PBEsol gives the (110) face of L21 CrCo2Al (6.0 Å film) (remark: doubtful) a density of electronic states g(E) within roughly 0.2 eV on either side of the Fermi level of 1.123 states/eV per atom, a spin polarization ratio near the Fermi energy of 31.61 % and a maximum local spin moment of 1.990 μB. LDA predicts that the (110) face of TiReFeCo [P4mm] (6.2 Å film) has a density of electronic states g(E) within roughly 0.2 eV on either side of the Fermi level of 1.519 states/eV per atom, a spin polarization ratio near the Fermi energy of -25.30 % and a maximum local spin moment of 1.402 μB. PBE gives the (11-20) face of TaSiC2 [P6_3mc] (8.0 Å film) a density of electronic states g(E) within roughly 0.2 eV on either side of the Fermi level of 0.329 states/eV per atom. PBE predicts that CoAl2 [I4/mmm] has a density of electronic states g(E) within roughly 0.2 eV on either side of the Fermi level of 0.497 states/eV per atom, an average band velocity magnitude at EF of 3.167 10⁵ m/s, a G_VRH of 63.08 GPa, a Young's modulus (Voigt–Reuss–Hill average) of 164.9 GPa, an elastic stiffness constant C11 of 170.2 GPa and an elastic stiffness constant C12 of 147.9 GPa. r²SCAN predicts that the (100) surface of EuRh2As2 [I4/mmm] (4.0 Å film) has a density of electronic states g(E) within roughly 0.2 eV on either side of the Fermi level of 1.075 states/eV per atom, a spin polarization ratio near the Fermi energy of 24.01 % and a maximum local spin moment of 6.474 μB. PBE predicts that the (11-20) surface of W2MoN3 [P-6m2] (4.3 Å film) has a density of electronic states g(E) within roughly 0.2 eV on either side of the Fermi level of 0.627 states/eV per atom. PBEsol predicts that the (100) face of ZrCoNiSi2 [I-4m2] (5.6 Å film) has a density of electronic states g(E) within roughly 0.2 eV on either side of the Fermi level of 0.965 states/eV per atom, a spin polarization ratio near the Fermi energy of -5.91 % and a maximum local spin moment of 0.246 μB. PBE gives LiAg [P6_3/mmc] a density of electronic states g(E) within roughly 0.2 eV on either side of the Fermi level of 0.318 states/eV per atom and an average band velocity magnitude at EF of 10.29 10⁵ m/s. PBE+D3(BJ) predicts that the (10-10) face of NiAs-type SnCu [P6_3/mmc] (3.5 Å film) has a density of electronic states g(E) within roughly 0.2 eV on either side of the Fermi level of 0.504 states/eV per atom. LDA predicts that NbNBr [P3m1] has a density of electronic states g(E) within roughly 0.2 eV on either side of the Fermi level of 1.063 states/eV per atom and an average band velocity magnitude at EF of 2.192 10⁵ m/s. PBE gives the (010) face of PtPdGe2 [Pmn2_1] (11.4 Å film) a density of electronic states g(E) within roughly 0.2 eV on either side of the Fermi level of 0.315 states/eV per atom. PBE+D3(BJ) gives a 2D sheet of NbWS3Se [C2/m] (2 layers) a density of electronic states g(E) within roughly 0.2 eV on either side of the Fermi level of 0.554 states/eV per atom. WC predicts that a (001)-oriented slab of elemental silver (Ag) (about 8 Å thick) has a density of electronic states g(E) within roughly 0.2 eV on either side of the Fermi level of 0.287 states/eV per atom. PBEsol predicts that ordered Zr0.5Ti0.5N [P4/mmm] has a density of electronic states g(E) within roughly 0.2 eV on either side of the Fermi level of 0.400 states/eV per atom and an average band velocity magnitude at EF of 7.581 10⁵ m/s. PBE+SOC gives rock salt indium(III) phosphide a density of electronic states g(E) within roughly 0.2 eV on either side of the Fermi level of 0.556 states/eV per atom and an average band velocity magnitude at EF of 7.041 10⁵ m/s. RPBE gives ordered Hf0.25Zr0.75 [P-6m2] a density of electronic states g(E) within roughly 0.2 eV on either side of the Fermi level of 0.950 states/eV per atom and an average band velocity magnitude at EF of 3.119 10⁵ m/s. PBE gives the (10-10) face of PtCuSn2 [P-3m1] (7.1 Å film) a density of electronic states g(E) within roughly 0.2 eV on either side of the Fermi level of 0.442 states/eV per atom. LDA gives MoGeSi [Fdd2] a density of electronic states g(E) within roughly 0.2 eV on either side of the Fermi level of 0.288 states/eV per atom. r²SCAN predicts that the (100) surface of TiNbO4 [I-4m2] (5.9 Å film) has a density of electronic states g(E) within roughly 0.2 eV on either side of the Fermi level of 0.192 states/eV per atom, a spin polarization ratio near the Fermi energy of 17.48 % and a maximum local spin moment of 0.210 μB. PBEsol predicts that the (100) surface of GaSb [I-4m2] (16.3 Å film) (remark: doubtful) has a density of electronic states g(E) within roughly 0.2 eV on either side of the Fermi level of 0.445 states/eV per atom. PBEsol gives the (110) face of TiWRuCu [P4mm] (6.6 Å film) a density of electronic states g(E) within roughly 0.2 eV on either side of the Fermi level of 1.027 states/eV per atom. PBEsol gives a (10-10)-oriented slab of TaW2 (about 8 Å thick ({211} on the underlying cubic axes), with Re for the outermost W) a density of electronic states g(E) within roughly 0.2 eV on either side of the Fermi level of 0.872 states/eV per atom. WC gives the (001) face of palladium (Pd) [Fm-3m] (3.9 Å film) a density of electronic states g(E) within roughly 0.2 eV on either side of the Fermi level of 2.069 states/eV per atom. PBEsol gives the (001) face of MnP-type ruthenium arsenide (6.3 Å film) a density of electronic states g(E) within roughly 0.2 eV on either side of the Fermi level of 0.734 states/eV per atom.